PBE+U gives K2Mn3ZrF12 (R-3m) a net magnetization of 0.3 μB per atom.

DFT-LDA predicts that SrCo2P2 (I4/mmm) (+1.6% uniaxial strain along [001], other dimensions held) has a net magnetization of 0.0 μB per atom.

HSE06 hybrid DFT gives cubic In2Os2O7 (Fd-3m) (at the lattice parameters of Bi2Os2O7) a net magnetization of 0.4 μB per atom.

DFT (PBE) gives RuCo5Ni (Cm) (-1.2% uniaxial strain along [010]) a net magnetization of 1.2 μB per atom.

DFT-LDA gives Cr3Ru3P2 (Pm) (on the lattice of Mo3Ru3P2) a net magnetization of 0.0 μB per atom.

DFT (PBE) predicts that cubic Fe2RuGa (Fm-3m) has a net magnetization of 1.3 μB per atom.

DFT (PBE) predicts that tetragonal Sr2HfRuO6 (I4/m) has a net magnetization of 0.2 μB per atom.

r2SCAN meta-GGA gives cubic K2ReBr6 (Fm-3m) (remark: not the ground state) a net magnetization of 0.3 μB per atom.

DFT (PBEsol) gives Mg2Co3Fe3C2 (P-4m2) a net magnetization of 0.5 μB per atom.

DFT (PBE) predicts that fluorite-type CrH2 (remark: not the ground state) has a net magnetization of 0.3 μB per atom.

DFT-LDA gives FeHf2NbO8 (Cmm2) a net magnetization of 0.4 μB per atom.

DFT (PBEsol) predicts that MnCoPtNi (Pmmm) (-2.25% biaxial strain in the (100) plane) (remark: doubtful) has a net magnetization of 1.1 μB per atom.

As measured, unstrained Fe0.5Ni0.5 (alloy, Fm-3m) has a saturation moment per atom of 1.56 μB (single crystal, 300 K, disordered, volume magnetization). RPBE gives tetrataenite (FeNi) ((001) biaxial strain, ε = +1%) a net magnetization of 1.6 μB per atom.

PBE+U gives rhombohedral K2Ni3ZrF12 (R-3m) a net magnetization of 0.1 μB per atom.

LAK gives MnFeAlAs (P21) a net magnetization of 1.1 μB per atom.

r2SCAN meta-GGA predicts that LiMnCO4 (Pnma) has a net magnetization of 0.0 μB per atom.